DFT results

Q: What does optB88-vdW//rev-vdW-DF2 give for the reaction Rh(acac)(cod)* → Rh(acac)* + cod* on Rh(111) precovered with 5.7 NH per nm² (1.57 nm² cell, acac: acetylacetonate, cod: 1,5-cyclooctadiene) (remark: the same calculation in rev-vdW-DF2 missed its lab check on clean surfaces' barriers; only an estimate, as no saddle converged)?
A: The activation barrier from the adsorbed reactant is 1.91 eV.

Task: estimate the r2SCAN result for Si$_{3}$Ge (P-4m2) with a substitutional Tl concentration of 7.5×10²⁰/cm³ (2.08% of Si lattice sites) (ordered-alloy crystal, periodically repeated neutral dopant, C2v site next to 2 Si and 2 Ge, fixed undoped r2SCAN cell) (remark: not checked against measurements; another form is close in energy, and other methods may prefer it).
Answer: change from spin-orbit coupling in the Fermi level's depth in the band (undoped host with as many holes in rigid bands) 0.036 eV

Q: What does PBEsol ΔSCF on r2SCAN+rVV10 geometries give for a Hf atom (in C4H13HfN2O; bonded to 2 N and O, and to 3 O of the surface) of the adsorbed product of the step O-Hf(NMe2)3* + H2O → O-Hf(NMe2)2(OH)* + HNMe2 (earlier: Hf(NMe2)4 binds at O-H and loses NMe2 as HNMe2) on surface-hydroxylated m-ZrO$_{2}$(001) (7.5 OH_br/nm²) (at a coverage of 0.93/nm²) (remark: not checked against measurements; the product may have lower forms; less sure for a transition metal in a compound)?
A: The core-level Hf 4f7/2 binding-energy shift (relative to Hf bonded to 4 N in gaseous Hf(NMe2)4) is 0.38 eV.

Task: estimate the rev-vdW-DF2//r2SCAN+rVV10 result for the etch step (*Si)SiHF2 + H(g) → *Si• + SiH2F2(g) (H• breaking the last Si-Si back bond) on Si(111), with one H on each top Si atom (1.15 nm² cell) (remark: not checked against measurements).
Answer: reaction energy (from the separated reactants to the separated products) -1.14 eV, reaction energy (from the separated reactants to the adsorbed products, before desorption) -1.33 eV and desorption energy of the gaseous product 0.20 eV